According to r2SCAN, fcc Rh(111) under a thin melt-quenched SiOCH layer (layer of 55 atoms per nm², mean of 2 samples, 100 Å² surface cell) (remark: a learned potential made the layer) has a mean length of the Rh–C bonds joining the added atoms to the substrate of 1.98 Å, a mean length of the Rh–H bonds joining the added atoms to the substrate of 1.85 Å and a mean length of the Rh–Si bonds joining the added atoms to the substrate of 2.53 Å.